Formula & Case & Functional & Remark & Result \\
\hline
reaction Rh(C2H4)2(Cp)* → Rh(C2H4)2* + (Cp)* on Rh(211) precovered with 7.9 O per nm² & 1.78 nm² surface supercell & harmonic transition-state theory on optB88-vdW//rev-vdW-DF2 & the same calculation in rev-vdW-DF2 missed its lab check on clean surfaces' barriers; the layer rearranges into a higher form than its reference, and a lower one may exist; an adsorbate's ring lies on the surface, and has nearly left its metal; an adsorbed state may be short-lived; only an estimate, as no saddle converged; may be too fast, as any rise to the separated fragments isn't counted & log10 k_f(200 °C) in s⁻¹ 13.0; log10 k_f(300 °C) in s⁻¹ 13.1; log10 k_f(400 °C) in s⁻¹ 13.1 \\
reaction MoCp2Cl2* → MoCp2Cl* + Cl* on Mo(110) & - & harmonic transition-state theory on RPBE//rev-vdW-DF2 & it probably has a faster way to split; further bonds break past the saddle & log10 k_f(200 °C) in s⁻¹ 9.5; log10 k_f(300 °C) in s⁻¹ 10.1; log10 k_f(400 °C) in s⁻¹ 10.5; log10 γ at 300 °C, γ = reaction probability per gas-surface collision 0.0 \\